Computed values

## Ga6AlN2P5 (space group Cm)
r²SCAN results
hole effective mass (harmonic mean over directions): 0.273 m_e

## tetragonal CaTiO3, uniaxially strained by +1.5% along [110], zero transverse strain
HSE06 results
remark: doubtful
hole effective mass (harmonic mean over directions): 1.758 m_e